ωB97M-V/SMD//B3LYP-D4 run on Ge–Ge bond cleavage by water in the Ge cluster model GeF3-GeH3 in the aqueous phase, +3 explicit H2O, pure H2O, associative (remark: this method missed its lab check; the change with temperature is unreliable; ωB97M-V's barriers for Ge and SiGe are far above those from measured etch rates) finished: maximum Gibbs energy rise from the reactants or any minimum to a later transition state at 80 °C = 200.0 kJ/mol, per-bond log10 TST rate (rate in s⁻¹) in water alone at T = 80 °C = -16.7, maximum Gibbs energy rise from the reactants or any minimum to a later transition state at 160 °C = 215.3 kJ/mol, per-bond log10 TST rate (rate in s⁻¹) in water alone at T = 160 °C = -13.0
r2SCAN+rVV10 run on wurtzite AlN with 25% B on the cation sublattice, the B atoms filling neighboring basal planes in turn, σ = 0, Al36B12N48 supercell finished: static dielectric constant perpendicular to c at fixed strain = 8.00, static relative permittivity εr along c at constant strain = 8.94
rev-vdW-DF2//r2SCAN+rVV10 run on HCl adsorbed on fluorinated monoclinic ZrO2(-111), with 18.0 F per nm², coverage 0.75 per nm², intact (remark: not checked against measurements; the surface is metastable, as it has a lower form; a bond of the surface opens) finished: Ead (negative values indicate attraction to the surface) = -0.31 eV
DFT (r2SCAN) run on nickel disilicide (NiSi2) (Fm-3m), unsupported 1.24-nm-thick nanosheet with (111) faces, made, 12 atomic planes, both surfaces ending in Si 0.78 Å above the adjacent Ni plane as cut, ordered H overlayer adsorbed on the upper surface at a coverage of 8 atoms nm⁻² finished: density of states at the Fermi energy per conductor atom = 0.204 states/(eV atom)
LAK on r2SCAN geometries run on amorphous ternary oxide containing indium and zinc in a mole ratio of 1 to 1, O atom (bonded to 3 In; to 2 In and 2 Zn without the defect; 2.15 Å from the defect) at an O vacancy (charge +2; the missing O was bonded to 2 In and 1 Zn; nearest metals In at 2.0 Å, In at 2.1 Å, Zn at 2.8 Å, Zn at 3.3 Å and Zn at 3.5 Å) (remark: such values missed their lab check; a learned potential made the glass) finished: nuclear quadrupole coupling constant C_Q of ¹⁷O = 5.75 MHz
r2SCAN+rVV10 run on Hf0.5Zr0.5O2, tetragonal, S.G. P42/nmc, 6.25% of cation sites occupied by Sn, 0 GPa, Hf15Zr15Sn2O64 quasirandom supercell, single configuration finished: average QTAIM atomic charge of Sn = 2.58 e, average QTAIM atomic charge of Hf = 2.74 e, average QTAIM atomic charge of Zr = 2.70 e, average QTAIM atomic charge of O = -1.36 e
ωB97M-V//ωB97X-D3(BJ) run on the reactant complex of the gas-phase reaction MoH2Cp2 + Si(OH)4 → MoH2(OSi(OH)3)Cp + CpH, singlet; second reactant: a molecular model of a silanol, in a model with no Si-H; surface modeled: silica (remark: not checked against measurements) finished: enthalpy relative to the separated reactants at 298 K = -38.9 kJ/mol
r2SCAN on r2SCAN+rVV10 geometries run on clean Ru(0001) surface, N atom (bonded to Ru of the surface) of reacted NF3 (split into N (on Ru) and 3 × F (on Ru)), coverage = 0.99/nm2 (remark: other products may be lower) finished: ground-state partial charge on N from Bader analysis = -0.47 e, Bader charge on core-ionised N, counting the hole's positive charge = -0.62 e, extra electrons in the adsorbate's Bader volumes with the core hole relative to the ground state (overestimate of charge transfer) = 1.14
RPBE//r2SCAN+rVV10 run on (110) ZnF2, reaction Zn(Me2amd)* + F* + H(Me2amd)(g) → Zn(Me2amd)2* + HF(g) (Me2amd = N,N'-dimethylacetamidinate) at a top Zn atom (originally bonded to 5 F), 1.65 nm² supercell (remark: not checked against measurements; a state may be metastable) finished: reaction energy ΔE for taking up the ligand = 1.41 eV
HSE06 on r2SCAN geometries run on amorphous ternary oxide containing gallium and zinc in a mole ratio of 1 to 5, O atom (bonded to 4 Zn; 3.27 Å from the defect) at an O vacancy (charge 0; the missing O was bonded to 4 Zn; nearest metals Zn at 1.4 Å, Zn at 1.9 Å, Zn at 1.9 Å, Ga at 3.3 Å and Zn at 3.5 Å) (remark: such values missed their lab check; a learned potential made the glass) finished: nuclear quadrupole coupling constant C_Q of ¹⁷O = 2.34 MHz
HSE06+rVV10 on r2SCAN+rVV10 geometries run on Sr single atom + V_S(top) + V_S(bottom), nearest pair, in free-standing 1T-SnS2 monolayer (remark: the same calculation in r2SCAN+rVV10 missed its lab check) finished: E_bind at the most favourable binding site, free-atom reference, positive when bound = 5.01 eV, ΔE_min (ref. adatom on pristine sheet) = -1.25 eV
rev-vdW-DF2 run on SiO* on Al/Sc-terminated Al3Sc(111) (remark: this method missed its lab check on binding energies) finished: harmonic ΔG_ads at 200 °C, 10 Pa = -1.41 eV, harmonic ΔG_ads at 300 °C, 10 Pa = -1.17 eV, harmonic ΔG_ads at 400 °C, 10 Pa = -0.93 eV
HSE06 on r2SCAN+rVV10 geometries run on Sm-substituted polar orthorhombic Hf0.5Zr0.5O2 with Sm on 6.25% of cation sites and 1.56% of the O sites vacant to compensate it, 0 GPa, Hf15Zr15Sm2O63 quasirandom supercell, single configuration (remark: not checked against measurements; 4f levels left out) finished: computed energy gap (counting any defect levels) = 4.87 eV
r2SCAN-D4/SMD//B3LYP-D4 run on reaction HF + Ge(OH)3(OGeF(OH)2) → GeF2(OH)2 + Ge(OH)4 in aqueous solution, in pure water, 1 M undissociated molecules, continuum solvation only (remark: checked against only a few measurements; the continuum hydrates HF too weakly) finished: free energy of reaction ΔGr (T = 25 °C) = -24.5 kJ/mol
PBE0-D3(BJ)//ωB97X-D3(BJ) run on reaction MoF3Cl3(g) → MoF3Cl2(g) + Cl(g) (remark: not checked against measurements) finished: bond dissociation energy at 0 K = 1.62 eV
transition-state theory on rev-vdW-DF2//r2SCAN+rVV10 run on amorphous HfO2 with 6.7 OH per nm², reaction O-H* + WF6 → O-WF5* + HF, 1.19 nm² cell, gas at 10 Pa (remark: this method missed its lab check on sticking probabilities; a higher saddle may lie on the way; a lower path may exist; one patch of a glass that a learned potential made) finished: log10 of the backward rate constant (s⁻¹) at 250 °C = 7.3, log10 of the reaction probability at 250 °C = 0.0